DFT results

* Sr-Zn-Cd compound Sr4ZnCd in P4/nmm, on the lattice of Ba4ZnCd: r2SCAN meta-GGA calculated electronic band gap 0.0 eV
* InHSe in P-1: r2SCAN+D3(BJ) incompressibility 13 GPa
* Cd2SnPbP3As in P1: r2SCAN meta-GGA volume per atom 27 A^3/atom
* Mg2SnS4 (magnesium tin sulfide) in Cmc21: GGA-PBEsol volume per atom 20 A^3/atom
* Cd5S3Te2 in Imm2, -0.75% biaxial strain in the (010) plane: PET-OMat-S (machine-learned potential) volume per atom 30 A^3/atom
* MgPb3Sn2S6 (magnesium lead tin sulfide) in P3m1, -1.5% biaxial strain in the (0001) plane, other dimensions held: PBE0 (remark: doubtful) calculated min. direct gap 0.926 eV
* C6H2Br2N2O in P212121: HSE06+D3(BJ) calculated electronic band gap 2.8 eV
* TiPtGe (titanium platinum germanide) in P4/nmm, +0.75% biaxial strain in the (001) plane: r2SCAN meta-GGA strain perpendicular to the (001) plane -0.727 %
* Mo-Cu compound Mo4Cu3 in Fmmm, +2.4% uniaxial strain along [001]: r2SCAN meta-GGA lattice parameter a 3.311 Å, lattice constant b 3.935 Å, cell parameter along the c axis 30.16 Å, crystallographic density Dx 9.713 g/cm³, mean nearest-neighbor separation 2.571 Å, d_min(Mo–first shell) 2.571 Å
* SrCrF6 in R-3m: GGA-PBEsol ΔEf -3.1 eV per atom
* K2CuAgHf2Se6 in Amm2, on the lattice of K2CuAgHf2S6: HSE06 hybrid DFT strong-absorption onset (α = 10 μm⁻¹) 2.440 eV, 589 nm reflectivity 27.89 %, n at 589 nm 3.221, imaginary refractive index (589 nm) 0.224, n at 193 nm 2.477, imaginary refractive index (193 nm) 1.588
* Ca3MgZn2N2As2 in Pm: r2SCAN meta-GGA ΔEf -0.9 eV per atom
* Ba2TiOS3 in Immm: HSEsol calculated min. direct gap 1.677 eV
* ScNi2Zn in P4/mmm: PET-OMat-S (machine-learned potential) ΔEf -0.4 eV per atom
* Ga5As4Sb in R-3m: r2SCAN meta-GGA volume per atom 20 A^3/atom
* V4CrRu in P4/mmm: MACE-MPA-0 (machine-learned potential) wavenumber of the lowest-lying optical phonon at the Brillouin zone centre (negative if imaginary) 122.0 cm^-1
* Fe3Si2 (iron silicide) in R-3m: AM05 electronic density of states near the Fermi level (within about 0.2 eV) 0.738 states/eV per atom, spin polarization near EF -54.86 %, maximum site-projected spin moment 1.566 μB
* Mg2VPN4 in Fmm2: r2SCAN meta-GGA electronic density of states near the Fermi level (within about 0.4 eV) 0.215 states/eV per atom, maximum site-projected spin moment 1.637 μB
* Kr in Fm-3m: HSE06+D3 calculated electronic band gap 8.7 eV; vs lab value: Kr (solid, Fm-3m): band gap 11.7 eV
* MgTiTe2 (magnesium titanium telluride) in P63/mmc, on the lattice of MgZrTe2: r2SCAN meta-GGA incompressibility 51 GPa
* Cu3SbTe4 in P-43m: SCAN calculated electronic band gap 0.0 eV
* Fe-Co-Pd compound Fe5Co2Pd in I-4m2, +1.5% biaxial strain in the (001) plane, other dimensions held: GGA-PBEsol (remark: doubtful) strain energy 5.748 meV/atom
* AuBi in P63/mmc: r2SCAN meta-GGA ΔEf 0.0 eV per atom
* Sc-Au-Cu-Ga compound Sc4AuCu2Ga in R-3m: r2SCAN+SOC calculated electronic band gap 0.0 eV